First-principles data

## CaTiO3 perovskite (1 Ca_Ti + 1 O vacancy per 8 f.u.), lowest arrangement found, stress-free, space group P1, pseudocubic axes a ≤ b ≤ c
LDA results
remark: the same calculation in PBEsol on the r2SCAN+rVV10 structure missed its lab check
optical permittivity along a: 5.43
optical permittivity along b: 5.57
optical permittivity along c: 5.51